First-principles data

1. monoclinic Ba3IrO6 (C2/m, monoclinic), -2.4% biaxial strain in the (010) plane: HSE06 hybrid DFT a-axis lattice constant 10.22 Å, b-axis length 6.231 Å, cell length c 6.147 Å, calculated density 7.109 g/cm^3, mean NN distance 2.132 Å, minimum first-shell distance around Ir 1.913 Å
2. tetragonal Al2SSe2 (I4_1md, tetragonal), -1.2% uniaxial strain along [110]: GGA-PBEsol hole effective mass (harmonic mean over directions) 0.578 m₀, total energy per atom referenced to zero strain 0.099 meV/atom, stress along the uniaxial loading direction (positive for tension) -0.079 GPa
3. Cu9In2Ge (P4/mmm), +1% biaxial strain in the (110) plane: r2SCAN meta-GGA (110) out-of-plane strain -0.809 %
4. VWS3Se (P3m1), at 8 GPa: HSE06+D3(BJ) calculated band-gap energy 0.00 eV
5. tetragonal CuCdHgGaSe4 (I-4, tetragonal): PET-OMAD-S (machine-learned potential) frequency of the lowest Γ-point optical mode (negative values denote imaginary frequencies) 37.52 cm^-1
6. orthorhombic YZrNO2 (I2_12_12_1, orthorhombic): r2SCAN meta-GGA CBM effective mass 0.59 m₀
7. Sc4RhAu2Ga (R-3m): MACE-MPA-0 (machine-learned potential) atomic volume 18.9 Å^3/atom
8. rhombohedral CaPdAlGe (R3m, rhombohedral): PET-MAD-S 1.6 (machine-learned potential) E_f -0.68 eV per atom
9. tetragonal Sn4SSe2Te (P4mm, tetragonal): PET-MAD-S 1.6 (machine-learned potential) E_f -0.36 eV per atom
10. Ni2CuSn (Fm-3m), -3% biaxial strain in the (111) plane, other dimensions held: HSE06 hybrid DFT electronic DOS in a window of about ±0.2 eV centered on the Fermi energy 0.345 states/eV per atom, ⟨vF⟩ 9.450 10⁵ m/s, total energy per atom referenced to zero strain 30.82 meV/atom, avg. in-plane stress (+ = tension) -13.76 GPa
11. orthorhombic Co6RuNi (Pmm2, orthorhombic): GGA-PBEsol electronic DOS in a window of about ±0.2 eV centered on the Fermi energy 1.098 states/eV per atom, spin polarisation in the vicinity of the Fermi level -17.65 %, maximum site-projected spin moment 1.628 μB
12. triclinic CaAg2PbSSe3 (P1, triclinic), at 0.5 GPa: GGA-PBEsol calculated band-gap energy 0.00 eV
13. trigonal HfZr3Sb2P2 (P3m1, trigonal): GGA-PBEsol electronic DOS in a window of about ±0.2 eV centered on the Fermi energy 0.234 states/eV per atom, G_VRH 72.80 GPa, Young's modulus (Voigt–Reuss–Hill average) 183.2 GPa, C11 186.7 GPa, C12 82.96 GPa, C13 98.71 GPa
14. Gd2S3-type Y2O3: SOGGA11-X calculated band-gap energy 6.42 eV; vs lab value: Y2O3 (cubic, Ia-3): band gap 5.6 eV
15. tetragonal URh2Ge2 (I4/mmm, tetragonal), +2.4% uniaxial strain along [100]: GGA-PBEsol atomic volume 17.0 Å^3/atom
16. triclinic RhCoNi2Pt2 (P1, triclinic), on the lattice of RhCoNi2Ag2: HISS net spin moment 0.99 μ_B/atom